We ran DFT-LDA on N substituting for O (site 3 of 4) in HfSn3O8 (P2/m) (6.25% N) and found that its total spin magnetic moment of the cell is 0.999 μ_B and its maximum site-projected spin moment is 0.575 μ_B. When the (11-20) face of As1 P1 Ta2 (P-6m2) (film thickness 6.6 Å) is calculated with r2SCAN+SOC (remark: doubtful: it includes the strain energy of another functional's geometry), the surface energy σ is 2.34 J/m^2. We ran GLLB-SC on ScInN2 (I41/amd) and found that its calculated lowest direct bandgap is 2.976 eV. We ran DFT (r2SCAN) on CdHgS2 (Pca21) and found that its volume is 25.8 Å³ per atom. When 1T-chromium ditelluride (P-3m1) is calculated with rev-vdW-DF2, the volume is 25.2 Å³ per atom. We ran DFT (r2SCAN) on Au2 Cu1 (P-3m1) and found that its calculated band-gap energy is 0.00 eV. We ran MACE-MPA-0 (machine-learned potential) on Mo3 S7 Te1 W1 (Pm) (remark: doubtful: it includes the strain energy of another functional's geometry) and found that its formation energy is -0.61 eV per atom. We ran AM05 on the (11-20) surface of CdSiCS (P3m1) (5.0 Å film) and found that its work function Φ is 4.26 eV. We ran PBE+D3(BJ) on substitutional bismuth on the sulfur site (Bi_S) in Mo1 S1 Se3 W1 (P3m1) (substitution level 1/4) and found that its lattice constant a is 3.264 Å, its cell length c is 12.88 Å, its average distance from the impurity site to the 3 nearest atoms is 2.842 Å and its change in average atomic volume is 3.436 %. When the (001) face of CsGaS2-mC16 (film thickness 11.0 Å) is calculated with PBEsol+D3, the calculated band-gap energy is 2.76 eV. When the (10-10) face of Cd5 Mg1 S5 Se1 (P31m) (film thickness 6.2 Å) is calculated with DFT (PBEsol), the ionization potential is 6.11 eV. When the (001) face of B20 RuGe (film thickness 4.8 Å) is calculated with r2SCAN+rVV10 (remark: doubtful: it includes the strain energy of another functional's geometry), the surface energy σ is 1.63 J/m^2.